Simulation summary

DLPNO-CCSD(T)/CBS//B3LYP-D4 plus ωB97M-V/SMD solvation run on solution-phase reaction HBr + Al(OH)2(PH2)(H2O) → PH3 + AlBr(OH)2(H2O) (solvent: water), in pure water, 1 M undissociated molecules, continuum solvation only (remark: checked against only a few measurements) finished: change in Gibbs energy on reaction at 25 °C = -130.0 kJ mol⁻¹
DLPNO-CCSD(T)/CBS//B3LYP-D4 plus ωB97M-V/SMD solvation run on reaction in water with HF and W(O)2(OH)(NHW(O)2(OH)) as reactants and W(O)2(OH)(NH2) and W(O)2F(OH) as products, in pure water, 1 M undissociated molecules, continuum solvation only (remark: checked against only a few measurements; the continuum hydrates HF too weakly) finished: change in Gibbs energy on reaction at 25 °C = -66.0 kJ mol⁻¹
DLPNO-CCSD(T)/CBS//B3LYP-D4 plus ωB97M-V/SMD solvation run on aqueous reaction NH2OH + H16Si10 (SMILES [SiH2]1[SiH]2[SiH2][SiH]3[SiH2][SiH]1[SiH2][SiH]([SiH2]2)[SiH2]3) → H19NOSi10 (SMILES NO[SiH]1[SiH2][SiH]2[SiH2][SiH]([SiH3])[SiH2][SiH]([SiH2]1)[SiH2]2), in pure water, 1 M undissociated molecules, continuum solvation only (remark: checked against only a few measurements) finished: change in Gibbs energy on reaction at 25 °C = -4.9 kJ mol⁻¹
ωB97M-V/SMD//B3LYP-D4 run on the aqueous reaction H2O + Si(OH)3(Si(OH)3) → SiH(OH)3 + Si(OH)4, undissociated molecules at 1 mol/L in pure water, no explicit solvent (remark: checked against only a few measurements) finished: change in Gibbs energy on reaction at 25 °C = -143.4 kJ mol⁻¹, electronic energy of reaction = -127.5 kJ mol⁻¹
r2SCAN-D4/SMD//B3LYP-D4 run on aqueous reaction NH2OH + H16OSi10 (SMILES O[Si]12[SiH2][SiH]3[SiH2][SiH]([SiH2][SiH]([SiH2]3)[SiH2]1)[SiH2]2) → H19NO2Si10 (SMILES NO[Si]1(O)[SiH2][SiH]2[SiH2][SiH]([SiH3])[SiH2][SiH]([SiH2]2)[SiH2]1), in pure water, 1 M undissociated molecules, continuum solvation only (remark: checked against only a few measurements) finished: change in Gibbs energy on reaction at 25 °C = -40.8 kJ mol⁻¹
ωB97M-V/SMD//B3LYP-D4 run on solution-phase reaction NH2OH + Ge(SiH3)4 → Ge(ONH2)(SiH3)3 + SiH4 (solvent: water), in pure water, 1 M undissociated molecules, continuum solvation only (remark: checked against only a few measurements) finished: change in Gibbs energy on reaction at 25 °C = 20.2 kJ mol⁻¹, electronic energy of reaction = 28.5 kJ mol⁻¹
LC-ωPBE-D3(BJ)/SMD//B3LYP-D4 run on reaction in water with H2O and Si(OH)3(Si(GeH3)3) as reactants and Si(OH)4 and SiH(GeH3)3 as products, in pure water, 1 M undissociated molecules, continuum solvation only (remark: checked against only a few measurements) finished: change in Gibbs energy on reaction at 25 °C = -98.8 kJ mol⁻¹
r2SCAN-D4/SMD//B3LYP-D4 run on solution-phase reaction H2O2 + Hf(OH)3(NH2) → NH3 + Hf(OH)3(OOH) (solvent: water), in pure water, 1 M undissociated molecules, continuum solvation only (remark: checked against only a few measurements) finished: change in Gibbs energy on reaction at 25 °C = -79.7 kJ mol⁻¹
ωB97M-V/SMD//B3LYP-D4 run on solution-phase reaction HCl + Cd(OH)(TeH)(H2O)2 → CdCl(OH)(H2O)2 + TeH2 (solvent: water), in pure water, 1 M undissociated molecules, continuum solvation only (remark: checked against only a few measurements) finished: change in Gibbs energy on reaction at 25 °C = -15.3 kJ mol⁻¹, electronic energy of reaction = -10.6 kJ mol⁻¹
ωB97M-V/SMD//B3LYP-D4 run on solution-phase reaction H2O2 + TiF3(NH2) → NH3 + TiF3(OOH) (solvent: water), in pure water, 1 M undissociated molecules, continuum solvation only (remark: checked against only a few measurements) finished: change in Gibbs energy on reaction at 25 °C = -51.8 kJ mol⁻¹, electronic energy of reaction = -63.2 kJ mol⁻¹
PBE0-D3(BJ)/SMD//B3LYP-D4 run on solution-phase reaction HOCl + SiH(OH)(SiH3)2 → HCl + SiH(OH)(SiH3)(OSiH3) (solvent: water), in pure water, 1 M undissociated molecules, continuum solvation only (remark: checked against only a few measurements) finished: change in Gibbs energy on reaction at 25 °C = -416.5 kJ mol⁻¹
LC-ωPBE-D3(BJ)/SMD//B3LYP-D4 run on solution-phase reaction SiF3(SiH2PH2) + H2O2 → SiF3(OSiH2PH2) + H2O (solvent: water), in pure water, 1 M undissociated molecules, continuum solvation only (remark: checked against only a few measurements) finished: change in Gibbs energy on reaction at 25 °C = -526.0 kJ mol⁻¹
DLPNO-CCSD(T)/CBS//B3LYP-D4 plus ωB97M-V/SMD solvation run on reaction HCl + Al(OH)2(NHAlCl2(H2O))(H2O) → Al(OH)2(NH2)(H2O) + AlCl3(H2O) in water, in pure water, 1 M undissociated molecules, continuum solvation only (remark: checked against only a few measurements) finished: change in Gibbs energy on reaction at 25 °C = -57.2 kJ mol⁻¹
ωB97M-V/SMD//B3LYP-D4 run on solution-phase reaction Si(OH)3(OCH3) + H3PO4 → CH3OH + Si(OH)3(OP(O)(OH)2) with water as the solvent, in pure water, 1 M undissociated molecules, continuum solvation only (remark: checked against only a few measurements) finished: change in Gibbs energy on reaction at 25 °C = -1.9 kJ mol⁻¹, electronic energy of reaction = -9.9 kJ mol⁻¹
ωB97M-V/SMD//B3LYP-D4 run on solution-phase reaction Cl2 + SiH2(GeH3)2 → SiH2Cl(GeH3) + GeH3Cl (solvent: water), in pure water, 1 M undissociated molecules, continuum solvation only (remark: checked against only a few measurements) finished: change in Gibbs energy on reaction at 25 °C = -329.1 kJ mol⁻¹, electronic energy of reaction = -328.7 kJ mol⁻¹
r2SCAN-D4/SMD//B3LYP-D4 run on solution-phase reaction S(O)2(OH)(OOH) + SiH(OH)(SiH3)2 → H2SO4 + SiH(OH)(SiH3)(OSiH3) (solvent: water), in pure water, 1 M undissociated molecules, continuum solvation only (remark: checked against only a few measurements) finished: change in Gibbs energy on reaction at 25 °C = -528.9 kJ mol⁻¹